Simulation summary

According to DD-r2SCAN + one-dimensional multiphonon theory with HSE06 coupling, the La(Hf)-V(O) complex in baddeleyite-type hafnium oxide (on the O site with 3 Hf neighbours at a mean 2.08 Å, net spin 1 μB at charge +2 and 0 μB at charge +1) (remark: the host also self-traps holes; from an extrapolated curve; such values missed their lab check badly, and real capture can be far faster) has a direct multiphonon capture cross-section at 300 K (hole capture at charge +1) of 2.1e-17 cm².
At the r2SCAN + one-dimensional multiphonon theory with HSE06 coupling level, the Cr(In) defect in c-indium oxide (on the In site with 6 O neighbours at a mean 2.19 Å, net spin 1 μB at charge +2 and 2 μB at charge +1) (remark: the host also self-traps holes; the repulsion is overstated; such values missed their lab check badly, and real capture can be far faster) shows a direct multiphonon capture cross-section at 300 K (hole capture at charge +1) of 1.6e-22 cm².
At the r2SCAN + one-dimensional multiphonon theory with HSE06 coupling level, the V(Ga)-Hᵢ complex in IGZO in No. 10 (with its cations ordered, net spin 1 μB at charge -1 and 0 μB at charge -2) (remark: one charge is never the lowest (negative U); from an extrapolated curve; near or past the s-wave limit, so it only shows fast capture; depends on where the coupling is taken; such values missed their lab check badly, and real capture can be far faster) shows a direct multiphonon capture cross-section at 300 K (hole capture at charge -2) of 4.7e-14 cm².
According to r2SCAN + one-dimensional multiphonon theory with HSE06 coupling, the Os(Zr) defect in monoclinic zirconia in No. 14 (net spin 1 μB at charge -3 and 0 μB at charge -4, in a metastable form at charge -4) (remark: one charge is never the lowest (negative U); it has rearranged away from the named sites; one charge would lose its carrier to a band; the repulsion is overstated; such values missed their lab check badly, and real capture can be far faster) has a direct multiphonon capture cross-section at 300 K (electron capture at charge -3) of 2e-24 cm².
According to DD-r2SCAN + one-dimensional multiphonon theory with HSE06 coupling, the Si(N) defect in wurtzite gallium nitride in No. 186 (net spin 0 μB at charge +3 and 1 μB at charge +2) (remark: it has rearranged away from the named sites; one charge is never the lowest (negative U); the same atoms are lower as another defect; the repulsion is overstated; such values missed their lab check badly, and real capture can be far faster) has a direct multiphonon capture cross-section at 300 K (hole capture at charge +2) of 9.1e-24 cm².
At the HSE06 + one-dimensional multiphonon theory level, P on Si's site next to interstitial H in 4H-SiC in P63mc (on the hexagonal site of Si, net spin 1 μB at charge +1 and 0 μB at charge 0, in a metastable form at charge +1) (remark: one charge is never the lowest (negative U); other routes probably dominate; such values missed their lab check badly, and real capture can be far faster) shows a direct multiphonon capture cross-section at 300 K (electron capture at charge +1) of 1.8e-21 cm², a direct multiphonon capture cross-section at 150 K (electron capture at charge +1) of 1.5e-21 cm², a direct multiphonon capture cross-section at 450 K (electron capture at charge +1) of 4.5e-21 cm², a direct multiphonon capture coefficient at 300 K (electron capture at charge +1) of 3.5e-14 cm³/s and an activation energy of the capture cross-section near 300 K (electron capture at charge +1) of 0.04 eV.
According to HISS + one-dimensional multiphonon theory with HSE06 coupling, the B(Si) defect in beta-silicon nitride in No. 176 (net spin 1 μB at charge 0 and 0 μB at charge -1) (remark: from an extrapolated curve; near or past the s-wave limit, so it only shows fast capture; such values missed their lab check badly, and real capture can be far faster) has a direct multiphonon capture cross-section at 300 K (hole capture at charge -1) of 2.3e-13 cm².
According to HSE06 + one-dimensional multiphonon theory, the N(O) defect in zincite (zinc oxide) (net spin 2 μB at charge +3 and 1 μB at charge +2) (remark: one charge is never the lowest (negative U); from an extrapolated curve; other routes probably dominate; such values missed their lab check badly, and real capture can be far faster) has a direct multiphonon capture cross-section at 300 K (electron capture at charge +3) of 3.5e-15 cm², a direct multiphonon capture cross-section at 150 K (electron capture at charge +3) of 4.5e-15 cm², a direct multiphonon capture cross-section at 450 K (electron capture at charge +3) of 2.9e-15 cm², a direct multiphonon capture coefficient at 300 K (electron capture at charge +3) of 8.2e-08 cm³/s and an activation energy of the capture cross-section near 300 K (electron capture at charge +3) of -0.01 eV.
At the HISS + one-dimensional multiphonon theory with HSE06 coupling level, Fe on Al's site in α-Al2O3 in R-3c (net spin 3 μB at charge +2 and 2 μB at charge +1) (remark: such values missed their lab check badly, and real capture can be far faster) shows a direct multiphonon capture cross-section at 300 K (hole capture at charge +1) of 1.1e-19 cm².
At the HISS + one-dimensional multiphonon theory with HSE06 coupling level, the Mg(Si)-Hᵢ complex in low quartz (silica) (net spin 0 μB at charge +1 and 1 μB at charge 0, in a metastable form at charge +1) (remark: it has rearranged away from the named sites; a lower electronic state was found; one vibration describes it poorly; from an extrapolated curve; other routes probably dominate; such values missed their lab check badly, and real capture can be far faster) shows a direct multiphonon capture cross-section at 300 K (electron capture at charge +1) of 1.4e-15 cm².
At the HSE06 + one-dimensional multiphonon theory level, Y on Al's site next to a vacancy of Al in wurtzite AlN in P63mc (net spin 3 μB at charge 0 and 2 μB at charge -1) (remark: the spin is unsure; other routes probably dominate; depends on where the coupling is taken; such values missed their lab check badly, and real capture can be far faster) shows a direct multiphonon capture cross-section at 300 K (hole capture at charge -1) of 1.5e-18 cm², a direct multiphonon capture cross-section at 150 K (hole capture at charge -1) of 1.5e-18 cm², a direct multiphonon capture cross-section at 450 K (hole capture at charge -1) of 2.5e-18 cm², a direct multiphonon capture coefficient at 300 K (hole capture at charge -1) of 1.4e-11 cm³/s and an activation energy of the capture cross-section near 300 K (hole capture at charge -1) of 0.02 eV.
At the r2SCAN + one-dimensional multiphonon theory with HSE06 coupling level, the V(Si)-Liᵢ complex in diamond cubic silicon in No. 227 (net spin 2 μB at charge +1 and 3 μB at charge 0) (remark: the spin is unsure; such values missed their lab check badly, and real capture can be far faster) shows a direct multiphonon capture cross-section at 300 K (hole capture at charge 0) of 1.1e-15 cm².